Hf2SSe3 (P3m1), -2% biaxial strain in the (0001) plane | r²SCAN+rVV10 | E(ε) − E(0) 10.34 meV/atom | average in-plane stress (tensile positive) -3.405 GPa
willemite-II silicon nitride (I-43d), shear strain of +1.12% between the [001] and [110] directions | r²SCAN+D4 | E(ε) − E(0) 0.882 meV/atom | shearing stress 2.632 GPa